Simulation summary

TlTcO3 (space group Pm-3m), neutral O vacancy / r²SCAN / change of the net moment by a vacancy 0.00 μB
Al7C3N3 (space group P6_3mc), neutral V(Al) defect / r²SCAN / change of the net moment by a vacancy 0.00 μB
GeIn2Te (space group I-42d), neutral V(Ge) defect / r²SCAN / change of the net moment by a vacancy 0.00 μB
Ga8IrY2 (space group P4/mmm), neutral V(Y) defect / r²SCAN / change of the net moment by a vacancy 0.00 μB
AlO6Sr2W (space group Fm-3m), neutral V(O) defect / r²SCAN / change of the net moment by a vacancy 2 μB
LaO4Sb (space group P2_1/c), neutral V(Sb) defect / r2SCAN+rVV10 / change of the net moment by a vacancy 1 μB
GdNi7O12 (space group Im-3), neutral V(O) defect / r²SCAN / change of the net moment by a vacancy 0.14 μB
FeSi2Ta (space group Immm), neutral V(Ta) defect / r²SCAN / change of the net moment by a vacancy 0.10 μB